DFT results

With r2SCAN+rVV10, we obtain for TlLi2CsCl4 (#124) a volume of 25.5 Å³ per atom.